r2SCAN meta-GGA gives full-Heusler Fe2VSi a ΔE_f of -0.36 eV/atom.
r2SCAN+D4 predicts that orthorhombic YTeBr (Pmmn, no. 59) has a ΔE_f of -1.88 eV/atom.
VASP (PBE, initial state) predicts that the Si–O–Si(NH) dimer terminated by H2N (left) and F (right) and strained by +0.5% has a Si 2p binding energy shift of the left atom of 0.62 eV and a Si 2p core-level shift of the right atom of 0.99 eV.
r2SCAN meta-GGA gives the (201) surface of orthorhombic ThRhGe (Pnma, no. 62) (remark: perhaps lowered by a distortion) a γ_surf of 1.17 J m⁻².
HSE06 hybrid DFT gives Pb7PtI16 (P-1) a calculated energy band gap of 2.24 eV.
VASP (PBEsol with hybrid band edges) predicts that GeO2:Al ([Al] = 10^18 cm⁻³, growth temperature 1000 °C, anion share 1) has an acceptor ionisation energy of 0.313 eV.
r2SCAN meta-GGA gives rhombohedral KZn4P3 (R-3m, no. 166) a ΔE_f of -0.41 eV/atom.
r2SCAN+rVV10 predicts that the (10-10) surface of hexagonal CsPd3Bi2 (P6/mmm, no. 191) (remark: perhaps lowered by a distortion) has a γ_surf of 0.55 J m⁻².
r2SCAN+rVV10 predicts that the (331) surface of Au2Al (Fm-3m) has a work function Φ of 4.69 eV.
r2SCAN meta-GGA gives Au2In4GaAl (Amm2) a net magnetization of 0.00 μB/atom.
r2SCAN+rVV10 predicts that HgTiO3 (R-3c) has a volumetric mass density of 8.70 g/cm^3, a decomposition energy ΔE_d (compound minus competing phases) of 51 meV per atom and a cohesive energy of the solid of 5.00 eV/atom.
r2SCAN+rVV10 gives cubic BaSrPtTe (F-43m, no. 216) a net magnetization of 0.00 μB/atom.
DFT (PBEsol) predicts that orthorhombic BaNiAs (Pnma, no. 62) has a ΔE_f of -0.79 eV/atom.
r2SCAN meta-GGA predicts that rhombohedral HfTaN2 (R-3m, no. 166) has a volumetric mass density of 14.53 g/cm^3, a decomposition energy ΔE_d (compound minus competing phases) of 197 meV per atom, a cohesive energy of the solid of 7.42 eV/atom and a density of states at the Fermi energy of 0.32 per eV per atom.
HSE06 hybrid DFT predicts that cubic Cs2Sn2O3 (I213, no. 199) has a calculated E_g^dir of 2.15 eV.
DFT (PBEsol) gives CrB-type YSi (Cmcm) a volumetric mass density of 4.61 g/cm^3 and a density of states at the Fermi energy of 0.53 per eV per atom. Experimentally, YSi (Cmcm) has a density of 4.515 g/cm³ (X-ray).
r2SCAN+rVV10 gives rhombohedral ThOI2 (R3m, no. 160) an exfoliation energy per unit area of 15.5 meV Å⁻².
r2SCAN meta-GGA predicts that the (11-1) surface of monoclinic Nb3Ru2CuSn3 (Cc, no. 9) (remark: may be polar) has a γ_surf of 1.87 J m⁻².
HSE06 hybrid DFT predicts that rhombohedral BiAlO3 (R-3, no. 148) has a calculated E_g^dir of 4.54 eV.
r2SCAN, against HSE06's band edges predicts that interstitial H in Sb2O3 (Pccn) has a deepest defect level measured from the nearest band edge of 0.96 eV, a donor depth below E_c of 0.96 eV and a H_i acceptor level above the VBM of 2.23 eV.
r2SCAN+rVV10 gives the (11-20) surface of trigonal BaInSiH (P3m1, no. 156) a γ_surf of 0.92 J m⁻².
r2SCAN meta-GGA predicts that the (011) surface of orthorhombic La3Ir2Cu2Zn4 (Immm, no. 71) has a non-dissociative CH4 adsorption energy with the r2SCAN functional of -0.18 eV.
r2SCAN meta-GGA predicts that orthorhombic Gd2O2Se3 (Fmm2, no. 42) has a ΔE_f of -2.28 eV/atom.
r2SCAN meta-GGA predicts that orthorhombic lanthanum gallium oxide (Pnma, no. 62) has a net magnetization of 0.00 μB/atom.